Computed values

formula, space group, case, method, vacuum work function [eV], measured
rutile VO2, P4_2/mnm, "(100) face, film thickness 6.9 Å", PBE+U, 6.08, VO2 (P21/c): work function = 4.81 eV
CuAl3, C2/m, "(010) surface, 4.2 Å film", r2SCAN, 4.47, -
YSb, -, "(001) film, about 9 Å thick, with Lu for the outermost Y", HSE06, 4.12, -
hexagonal Pt2B, P6_3/mmc, "(10-10) face, film thickness 10.2 Å", PBE, 5.26, -